[r2SCAN+SOC] LuIrAl in P-62m, #189, under biaxial strain of -3.6% in the (0001) plane, other dimensions fixed: D(E) averaged from about 0.2 eV below to about 0.2 eV above E_F = 0.612 states/eV per atom, E_strain = 45.04 meV/atom, mean biaxial stress (tension positive) = -11.93 GPa